| formula | symmetry | theory | result |
|---|---|---|---|
| C16H18CuN4O12 | P-1 | HSE06 | sizes of the largest moments within atomic spheres (Cu) 0.77 μB |
| YPt4Au8 | I4/mmm, No. 139 | r2SCAN | field gradient Vzz (Y) 6.04 ×10²¹ V/m²; field gradient's asymmetry (Y) 0.00 |